DFT results

At the GFN1-xTB (tight binding) level, rhombohedral SnSi6C7 [R3m, no. 160] shows an electron band mass of 0.76 mₑ. According to r²SCAN, ScTiN2 [P4/mmm] (at 10 GPa) has a DOS within ~0.2 eV of E_F of 0.272 states/eV per atom and a mean Fermi speed of 6.863 10⁵ m/s.